Calculated properties

Calculations on a Ga atom (bonded to 5 O at 1.83 to 2.13 Å) in Ga-Zn-O in the amorphous phase (Ga:Zn at. ratio 2:1) (quenched, defect-free, sample ID 6) with HSE06 on r²SCAN geometries (remark: such values missed their lab check; a learned potential made the glass) yield a NQCC C_Q for Ga-71 of -12.7 MHz. With HSE06 on r²SCAN geometries, we obtain for a Ga atom (bonded to 5 O; 2.44 Å from the defect) at an O vacancy holding two H (charge +2; as one H on metal and a hydroxyl; the missing O was bonded to 3 Ga; nearest metals Ga at 1.9 Å, Ga at 2.3 Å, Ga at 2.5 Å, Ga at 2.7 Å and Ga at 2.9 Å) in non-crystalline Ga2O3 (remark: such values missed their lab check; a learned potential made the glass) a NQCC C_Q for Ga-71 of -5.8 MHz. Calculations on a Ga atom (bonded to 4 O; 3.96 Å from the defect) at interstitial H (charge -1; as H on metal; nearest metals Ga at 1.6 Å, In at 2.0 Å, In at 3.3 Å, Ga at 3.4 Å and Ga at 3.5 Å) in amorphous In-Ga oxide (In:Ga = 1:5) with HSE06 on r²SCAN geometries (remark: such values missed their lab check; a learned potential made the glass; usually not the lowest form at this charge) yield a NQCC C_Q for Ga-71 of 28.6 MHz. Calculations on a Ga atom (bonded to 4 O; 3.67 Å from the defect) at an O vacancy holding one H (charge +1; as H on metal; the missing O was bonded to 2 Ga and 1 Zn; nearest metals Ga at 1.8 Å, Ga at 1.9 Å, Zn at 2.2 Å, Ga at 2.9 Å and Zn at 3.4 Å) in amorphous In-Ga-Zn-O (In:Ga:Zn = 1:3:2) with DFT (r2SCAN) (remark: such values missed their lab check; a learned potential made the glass) yield a NQCC C_Q for Ga-71 of 10.6 MHz and a quadrupolar asymmetry parameter η_Q of 0.14. With DFT (r2SCAN), we obtain for a Ga atom (neighbours O at 1.81, 1.82, 1.85 and 1.87 Å; nearest metal Ga at 3.14 Å; 2.42 Å from the defect) at interstitial H (charge +1; as a hydroxyl; nearest metals Ga at 2.4 Å, Ga at 2.5 Å, In at 3.0 Å, Ga at 3.2 Å and Ga at 3.3 Å) in In-Ga-O in the amorphous phase (In:Ga at. ratio 1:2) (remark: such values missed their lab check; a learned potential made the glass; includes a lasting rearrangement of the glass) a NQCC C_Q for Ga-71 of 9.5 MHz and a quadrupolar asymmetry parameter η_Q of 0.73. Calculations on a Ga atom (bonded to 4 O; 3.33 Å from the defect) at an O vacancy (charge +2; the missing O was bonded to 1 Ga and 2 Zn; nearest metals Zn at 1.7 Å, Ga at 2.6 Å, Zn at 3.1 Å, Zn at 3.2 Å and Ga at 3.3 Å) in Ga-Zn-O in the amorphous phase (Ga:Zn at. ratio 1:2) with DFT (r2SCAN) (remark: such values missed their lab check; a learned potential made the glass) yield a NQCC C_Q for Ga-71 of 18.3 MHz and a quadrupolar asymmetry parameter η_Q of 0.61. Calculations on a Ga atom (bonded to 5 O at 1.89 to 2.01 Å) in Ga-Zn-O in the amorphous phase (Ga:Zn at. ratio 5:1) (quenched, defect-free, sample ID 4) with HSE06 on r²SCAN geometries (remark: such values missed their lab check; a learned potential made the glass) yield a NQCC C_Q for Ga-71 of -17.3 MHz. Calculations on a Ga atom (bonded to 4 O; 3.48 Å from the defect) at an O vacancy (charge 0; the missing O was bonded to 4 In; nearest metals In at 1.7 Å, In at 1.9 Å, In at 2.3 Å, In at 2.4 Å and Ga at 3.5 Å) in In-Ga-O in the amorphous phase (In:Ga at. ratio 2:1) with DFT (r2SCAN) (remark: such values missed their lab check; a learned potential made the glass; it may ionize in a larger cell; the sign means little, as η is near 1) yield a NQCC C_Q for Ga-71 of -19.1 MHz and a quadrupolar asymmetry parameter η_Q of 0.95. With LAK on r²SCAN geometries, we obtain for a Ga atom (bonded to 4 O; 3.11 Å from the defect) at interstitial H (charge -1; as a hydroxyl; nearest metals Zn at 2.6 Å, Zn at 2.6 Å, In at 2.6 Å, In at 2.8 Å and In at 2.8 Å) in amorphous In-Ga-Zn-O (In:Ga:Zn = 2:1:3) (remark: such values missed their lab check; a learned potential made the glass; it may ionize in a larger cell; metals trap two of the electrons, and in HSE06 such forms are almost never as stable as charge +1; includes a lasting rearrangement of the glass; the sign means little, as η is near 1) a NQCC C_Q for Ga-71 of 13.4 MHz. Calculations on a Ga atom (bonded to 4 O; 3.89 Å from the defect) at an O vacancy holding one H (charge +1; as H on metal; the missing O was bonded to 2 In, 1 Ga and 1 Zn; nearest metals Ga at 2.1 Å, In at 2.2 Å, Zn at 2.3 Å, In at 2.9 Å and Ga at 3.5 Å) in amorphous In-Ga-Zn-O (In:Ga:Zn = 2:3:1) with LAK on r²SCAN geometries (remark: such values missed their lab check; a learned potential made the glass) yield a NQCC C_Q for Ga-71 of 10.6 MHz. Calculations on a Ga atom (bonded to 4 O at 1.81 to 1.85 Å) in amorphous In-Ga-Zn-O (In:Ga:Zn = 1:1:4) (quenched, defect-free, sample ID 6) with DFT (r2SCAN) (remark: such values missed their lab check; a learned potential made the glass) yield a NQCC C_Q for Ga-71 of 14.7 MHz and a quadrupolar asymmetry parameter η_Q of 0.27. Calculations on a Ga atom (bonded to 4 O; 2.82 Å from the defect) at interstitial H (charge +1; as a hydroxyl; nearest metals Zn at 2.5 Å, Ga at 2.5 Å, Zn at 2.5 Å, Zn at 2.6 Å and Ga at 2.8 Å) in Ga-Zn-O in the amorphous phase (Ga:Zn at. ratio 1:1) with LAK on r²SCAN geometries (remark: such values missed their lab check; a learned potential made the glass; includes a lasting rearrangement of the glass) yield a NQCC C_Q for Ga-71 of 18.2 MHz. Calculations on a Ga atom (bonded to 4 O; 3.09 Å from the defect) at an O vacancy (charge +2; the missing O was bonded to 1 Ga and 3 Zn; nearest metals Zn at 2.0 Å, Zn at 2.4 Å, Zn at 2.6 Å, Ga at 2.6 Å and Zn at 3.0 Å) in Ga-Zn-O in the amorphous phase (Ga:Zn at. ratio 1:5) with DFT (r2SCAN) (remark: such values missed their lab check; a learned potential made the glass) yield a NQCC C_Q for Ga-71 of -8.6 MHz and a quadrupolar asymmetry parameter η_Q of 0.72. Calculations on a Ga atom (bonded to 4 O; 2.25 Å from the defect) at an O vacancy with one H 2.5 Å away (charge +1; as H on metal; the missing O was bonded to 3 Ga; the metals nearest to the vacant site are Ga at 1.8 Å, Ga at 2.2 Å, Ga at 2.3 Å, Zn at 2.8 Å and Ga at 3.1 Å) in amorphous In-Ga-Zn-O (In:Ga:Zn = 1:4:1) with DFT (r2SCAN) (remark: such values missed their lab check; a learned potential made the glass) yield a NQCC C_Q for Ga-71 of 30.8 MHz and a quadrupolar asymmetry parameter η_Q of 0.63. Calculations on a Ga atom (bonded to 4 O; 2.69 Å from the defect) at interstitial H (charge +1; as a hydroxyl; nearest metals In at 2.6 Å, Zn at 2.7 Å, In at 2.7 Å, Ga at 2.7 Å and In at 3.0 Å) in amorphous In-Ga-Zn-O (In:Ga:Zn = 2:1:2) with HSE06 on r²SCAN geometries (remark: such values missed their lab check; a learned potential made the glass) yield a NQCC C_Q for Ga-71 of 19.8 MHz. With DFT (r2SCAN), we obtain for a Ga atom (bonded to 4 O; 2.89 Å from the defect) at interstitial H (charge +1; as a hydroxyl; nearest metals Ga at 2.2 Å, Zn at 2.3 Å, Zn at 2.3 Å, Zn at 2.7 Å and Zn at 2.8 Å) in amorphous In-Ga-Zn-O (In:Ga:Zn = 1:3:6) (remark: such values missed their lab check; a learned potential made the glass; includes a lasting rearrangement of the glass) a NQCC C_Q for Ga-71 of -25.1 MHz and a quadrupolar asymmetry parameter η_Q of 0.85.